First-principles data

| crystal | symmetry | case | theory | remark | result |
|---|---|---|---|---|---|
| reaction Pt(CH3)3(Cp)* → Pt(CH3)3* + (Cp)* on Si-terminated PtSi(011) (axes b < a < c) precovered with 3.8 CH3 per nm² | - | surface cell area 1.58 nm² | harmonic transition-state theory on optB88-vdW//rev-vdW-DF2 | the same calculation in rev-vdW-DF2 missed its lab check on clean surfaces' barriers; the barrier may be too high, as the path starts above the reactants' lowest state; the saddle has no imaginary mode on a rigid slab; may be too fast, as any rise to the separated fragments isn't counted; further bonds break past the saddle | log10(k_1/s⁻¹), forward step, T = 200 °C 1.2; log10(k_1/s⁻¹), forward step, T = 300 °C 3.2; log10(k_1/s⁻¹), forward step, T = 400 °C 4.7; log10 of the reactive sticking probability at 300 °C, assuming no blocking by the layer -1.4 |
| a-InGaZnO4 surface at a coverage of 6.9 OH/nm² | - | band of the rock of CH3 bonded to Al (the lower in wavenumber of 2 such; 2 modes per cell) at the reacting site after the step O-H* + AlMe3 → O-AlMe2* + CH4, cell area 1.2 nm² | DFT-PBEsol | not checked against measurements; one small patch, and a learned potential made the glass; the product may have lower forms | per-cell infrared absorption intensity for light polarized normal to the surface 8.3 km/mol |
| GaAs | F-43m | ordered alloy with Al on 1 of 8 Ga sites, neutral Ga7AlAs8 cell of symmetry F-43m | DFT-r2SCAN | good to about 1 Å³ | volume change per Al atom relative to the pure host 0.2 Å^3 |
| gallium phosphide | F-43m | substitutional Si on the P site at the P core of the undissociated 60° dislocation, Burgers vector 1/2⟨110⟩, line along ⟨110⟩, glide plane (111), core structure: glide set, with a 5/7 ring and a single period, one defect per 15.4 Å of line | HSE06 on r²SCAN geometries | not checked against measurements; includes the potential of a charged line, which depends on the cell | Fermi level above the bulk VBM at which the defect at the core changes between charge states +1 and -1 1.48 eV |
| non-crystalline In–Ga–Zn oxide with [In]:[Ga]:[Zn] = 3:1:2 | - | In atom (neighbours O at 2.11, 2.13, 2.16, 2.22, 2.33 and 2.39 Å; nearest metal Ga at 2.90 Å; 3.64 Å from the defect) at an O vacancy (charge +2; the missing O was bonded to 1 In, 2 Ga and 1 Zn; nearest metals Zn at 2.2 Å, Ga at 2.3 Å, Ga at 2.4 Å, In at 2.5 Å and Zn at 3.4 Å) | DFT-r2SCAN | not checked against measurements; a learned potential made the glass; without the cell's charged background, about 0.2 eV higher per unit of positive charge; with the core hole its sign may differ | initial-state contribution to the In 1s binding energy shift from the average over In atoms in the defect-free film 0.19 eV; change in the atom's initial-state In 1s binding energy on introducing the defect 0.40 eV |
| bare (110)-oriented molybdenum surface | - | Si atom (bonded to 4 Mo of the surface) of reacted SiI4 (split into Si (on Mo) and 4 × I (on Mo)), adsorbed at an areal density of 0.89/nm² | r²SCAN on r²SCAN+rVV10 geometries | other products may be lower | net Bader charge of the silicon atom in the ground state -0.24 e; Bader atomic charge q(Si) in the core-hole final state, hole charge counted -0.73 e; screening electrons gained by the adsorbate with the core hole (Bader count, which overstates charge transfer) 1.46 |
| SiClF2 adsorbed on the Si/Ti termination of Ti5Si3(0001) | - | - | rev-vdW-DF2 | this method missed its lab check; the program warned about an electronic state | formation energy w.r.t. HF(g) + SiH4(g) + HCl(g) + H2(g) -5.32 eV |
| SiO2(101) (α-cristobalite, 4.9 single silanols/nm²) | - | band of the Si-O stretch of OH bonded to Si (mixed with the motion of the slab's own bonds; bend of OH bonded to Si; the higher in wavenumber of 2 such; 6 modes per cell) at the reacting site after the step O-H* + MoOCl4 → O-MoOCl3* + HCl, cell area 1.6 nm² | DFT-PBEsol | the product may have lower forms | average interatomic distance in the bonds that stretch 1.630 Å |
| Au on Ti's site in amorphous TiB2 | - | mean over sites | DFT-r2SCAN | not checked against measurements; a learned potential made the glass; other atoms move most in some hops; some hops don't start from their lowest state; some hops differ from the host atom's; some hops end in hardly any well; sites were chosen for an easy hop of the host's atom | E_a(vacancy hop) − E_a(Ti self-hop), from barrier difference minus vacancy binding -1.07 eV |
| monoclinic ZrO2 | P21/c | Hf on Zr's site next to Y on Zr's site, charge +1, spin 1, about C1 symmetry, nucleus: O with 3 Zr at 2.07 to 2.17 Å, 2.67 Å from the atom with the most spin | DFT-HSE06 | - | ¹⁷O principal hyperfine coupling constant (smallest in magnitude) 0.21 MHz; ¹⁷O A-tensor eigenvalue of intermediate magnitude 0.30 MHz; ¹⁷O HFC principal value A_ii (greatest in magnitude) -15.0 MHz; core contribution to the ¹⁷O Fermi contact term 4.26 MHz |
| aminated m-HfO2(001) carrying 3.8 μ2-NH2 and 3.8 μ2-OH per nm² | - | gain peak (mostly the antisymmetric C-H stretch of CH3 bonded to Si) in the infrared difference spectrum (after less before, reacting groups only, field normal to the surface, 20 cm-1 line width) of the step N-H* + SiMe3(NMe2) → N-SiMe3* + HNMe2, cell area 1.1 nm² | r²SCAN+rVV10 | not checked against measurements; the product may have lower forms | IR intensity increase ΔI per cell, as one line of the same peak height 19 km/mol |
| Ir(111) with no preadsorbed species | - | band of the rock of CH3 bonded to C (mixed with the bend of CH bonded to two C and Ir; 3 modes per cell) at the reacting site after the step Pt(MeCp)Me3 → Pt(MeCp)Me2* + Me*, cell area 1.0 nm² | r²SCAN+rVV10 | other bonds also changed, which the equation doesn't show; the product may have lower forms | contribution of the assigned motion to the band 35 % |